First-principles data

Within r2SCAN meta-GGA, rhombohedral B6 Sc1 W2 (No. 166) is found to have a magnetization M of 0.00 μB per atom.